Calculated properties

barium scandium uranium oxide Ba₂ScUO₆ in Fm3̄m by r2SCAN (remark: the magnetic order is undecided) => net magnetic moment μ 0.0 μ_B/atom
strontium tantalum oxide SrTa₄O₁₁ in P6₃22 by r2SCAN => net magnetic moment μ 0.0 μ_B/atom
Sr2GaN in Pnma by r2SCAN => net magnetic moment μ 0.0 μ_B/atom
ordered Ga₀.₅Al₀.₅N in P3m1 by r²SCAN+rVV10 with independent particles and HSE06's gap, at 589 nm => Δn at 589 nm (for hν < direct E_g) 0.038, refractive index at 589 nm (for photon energies below the direct gap) 2.15
ordered CaGe₀.₅Si₀.₅N₂ in Pc by r2SCAN => LTC in the direction of easiest heat flow at 300 K from the phonon Boltzmann equation at the r2SCAN level 16.53 W m-1 K-1
Zn2GaO2N in Cmc21 by AMSET without the carriers' screening of phonons (r²SCAN's bands fitted to HSE06's, with spin-orbit coupling) => best-to-worst-axis S²σ ratio at 300 K from AMSET, at the hole concentration that maximises the best-axis S²σ 1.8, AMSET best-axis power factor S²σ at optimal hole doping at 300 K 7.1 μW/(cm K²), σ (p = 10¹⁹ cm⁻³, 300 K, AMSET) 17 S/cm, μ_p from AMSET at 300 K and 10¹⁹ holes/cm³ 11 cm2/V·s
α-yttrium trialuminide by G0W0@r²SCAN => G0W0 electron lifetime at 2 eV 15.8 fs, G0W0 electron inelastic mean free path at 2 eV 9.5 nm, G0W0 electron inelastic mean free path at 5 eV 1.2 nm, inelastic lifetime τ of 2 eV holes in the G0W0 approximation 8.5 fs, hole λ_inel (2 eV, G₀W₀) 4.7 nm
Rb-Li-Sn compound Rb₃Li₂Sn₉ in Immm by Eliashberg theory (on r²SCAN's linear response, with PBEsol's spin-orbit correction) => clean-limit coherence length (r2SCAN, with any SOC correction) 294 nm, λ⟨ω²⟩ (r2SCAN, with any SOC correction) 74 meV², logarithmic average phonon frequency ω_log in r2SCAN, including any spin-orbit correction 7.2 meV
Sr₂Ge₃O₈ in C2/m by TASK => theoretical offset of the lowest direct gap above the band gap from the TASK meta-GGA 0.36 eV
CaBe2Te3 in Imm2, (010) surface by r2SCAN => E_vac − E_VBM 5.3 eV
zirconium aluminum nitride Zr₄AlN₂ in Cmcm by phonons alone in r²SCAN, at 300 K => electron mean free path λ at 300 K (r2SCAN) 5.1 nm
Y-Co compound Y₂Co₃ in Cmce by r²SCAN+rVV10, for the best-conducting or the mean polarisation (remark: above a zero of ε1 at 0.50 eV that is too damped to count) => first plasmon energy E_p (best-conducting or mean polarisation) 13.48 eV
copper barium tin selenide in Ama2 by r²SCAN, Reuss's bound at 300 K => r2SCAN-calculated K_Reuss at 300 K 37.9 GPa
LaZnSbO in P4/nmm, temperature: 300, mass of: Zn, mass: 107.9 by Boltzmann equation in r²SCAN, with Zn's mass set to 107.9 => Tr(κ_ph)/3 at T = 300 K from the phonon Boltzmann equation at the r2SCAN level, with one atomic species assigned a different mass 3.27 W m-1 K-1, maximum directional κ_L at 300 K from the r2SCAN phonon Boltzmann transport equation with one element's mass modified 4.24 W m-1 K-1, κ_lat along the lowest-conductivity axis (T = 300 K, BTE, r²SCAN, mass of one atomic species changed) 1.34 W m-1 K-1, r2SCAN-BTE phonon thermal conductivity anisotropy factor (highest/lowest direction) at 300 K after changing the atomic mass of one element 3.17, r2SCAN BTE isotope-pure κ_ph at T = 300 K, averaged over directions, with one element assigned a different mass 3.29 W m-1 K-1, mean phonon Γ/ω at 300 K (r2SCAN BTE, atomic mass of one species altered) 3.18 %
Sc2RuAl3 in P63/mmc by r2SCAN => theoretical E_g 0.0 eV
hafnium zinc nitride Hf₄ZnN₂ in Cmcm by r²SCAN+rVV10 => atomic volume 15 Å3/atom
W-Ni compound W₆Ni₇ in R3̄m by r2SCAN => theoretical E_g 0.0 eV
zinc aluminate spinel in Fd3̄m by r²SCANh => static k value 8 [measured: static permittivity = 8.5 (ceramic, at 12.3 GHz)]
vanadium oxyphosphate in P4/n by r2SCAN (remark: without LO-TO splitting) => ω_max(Γ) 1170 cm-1
Hf-Zr-Co compound HfZr₂Co₉ in R3̄m by r2SCAN => net magnetic moment μ 0.9 μ_B/atom
cesium tetratitanate in C2/m by r2SCAN => calculated density 4.43 g/cm3, decomposition energy ΔE_d (compound minus competing phases) -15 meV/atom, atomization energy per atom 6.14 eV per atom
MgGeP2 in I-42d by r²SCAN+rVV10 => ΔE_f -0.4 eV per atom
LaAuO2 in P63/mmc by r2SCAN => atomic volume 19 Å3/atom
Na2Ge(OH)6 in P-3 by r²SCAN+rVV10 => incompressibility 36 GPa